With r2SCAN-L, we obtain for ZrSc4Mg (110) (P4/mmm, tetragonal) (thickness t = 11.3 Å) (remark: doubtful: it includes the strain energy of another functional's geometry) a γ_surf of 1.20 J m⁻².
With SevenNet-0 (machine-learned potential), we obtain for Ga5VTi4 (110) (P4/mmm, tetragonal) (thickness t = 3.9 Å) a γ_surf of 1.57 J m⁻².
With DFT-r2SCAN, we obtain for the (010) surface of Sr2GeO4 (Fddd) (7.8 Å film) a γ_surf of 1.10 J m⁻².
Calculations on ZnSrBa2 (110) (P4mm, tetragonal) (thickness t = 11.4 Å) with DFT-PBEsol yield a γ_surf of 0.42 J m⁻².
With DFT-PBEsol, we obtain for the (11-20) surface of RuCo3Ni3 (R3m) (5.0 Å film) a γ_surf of 2.77 J m⁻².
With PET-OMat-S (machine-learned potential), we obtain for the (10-10) surface of Nb2FeGa3 (P63/mmc) (13.1 Å film) a γ_surf of 1.46 J m⁻².
With DFT-r2SCAN, we obtain for the (010) surface of LaSbP2 (Cm) (4.0 Å film) (remark: doubtful: the cells may differ in a second way, such as a distortion that only some of them made, so their differences needn't come from the stated change) a γ_surf of 0.58 J m⁻².
Calculations on Ni3CoFe2 (10-10) (P-3m1, trigonal) (thickness t = 8.5 Å) with DFT-PBEsol yield a γ_surf of 2.73 J m⁻².
With DFT-HSE06, we obtain for Sn4Pt3 (001) (C2/m, monoclinic) (thickness t = 16.2 Å) (remark: doubtful: it includes the strain energy of another functional's geometry) a γ_surf of 0.89 J m⁻².
With SOGGA, we obtain for Pb2SrTe3 (11-20) (P-3m1, trigonal) (thickness t = 11.5 Å) a γ_surf of 0.51 J m⁻².
Calculations on Bi2Se3 (100) (P21/m, monoclinic) (thickness t = 21.7 Å) with WC (remark: doubtful: it includes the strain energy of another functional's geometry) yield a γ_surf of 0.13 J m⁻².
With DFT-PBEsol, we obtain for Mo5W4Nb (101) (P4/mmm, tetragonal) (thickness t = 9.3 Å) a γ_surf of 3.79 J m⁻².
Calculations on the (001) surface of ScPtGe (Pnma) (14.8 Å film) with DFT (LDA) (remark: doubtful: it includes the strain energy of another functional's geometry) yield a γ_surf of 1.93 J m⁻².
Calculations on Ga3Ni2RhZr3 (10-10) (P-62m, hexagonal) (thickness t = 6.0 Å) with HISS (remark: doubtful: it includes the strain energy of another functional's geometry) yield a γ_surf of 2.44 J m⁻².
Calculations on AlB3As4 (11-20) (R3m, rhombohedral) (thickness t = 3.5 Å) with SG4 (remark: doubtful: it includes the strain energy of another functional's geometry) yield a γ_surf of 0.77 J m⁻².
Calculations on the (100) surface of Ir3Zn (I4/mmm) (3.8 Å film) with PET-OMAD-S (machine-learned potential) yield a γ_surf of 2.47 J m⁻².